First-principles data

Within PBE, tetragonal Sn₂ZrTiO₆ in P4mm is found to have a calculated band gap of 1.53 eV.

Within r2SCAN+D3(BJ)-ATM, monoclinic ordered Sc₀.₈₇₅In₀.₁₂₅N in C2/m (+1% isotropic strain within the (010) plane) (remark: doubtful) is found to have an electron effective mass of 0.31 m_e.

Within PBE, tetragonal InScAl₂N₄ in P4̄2m is found to have a shear modulus (Hill average) of 69.84 GPa, a Young's modulus (Hill average) of 182.6 GPa, an elastic constant C11 of 207.3 GPa, an elastic constant C12 of 129.7 GPa and an elastic constant C13 of 130.1 GPa.

Within AM05, orthorhombic NbAl in Cmmm is found to have a density of states within about 0.2 eV of the Fermi level of 0.460 states/eV per atom and a mean Fermi velocity of 5.432 10⁵ m/s.